Computed values

compound, symmetry, method, density of electronic states g(E) within roughly 0.4 eV on either side of the Fermi level [states/eV per atom]
HfWS₄, Pc, PBE, 0.424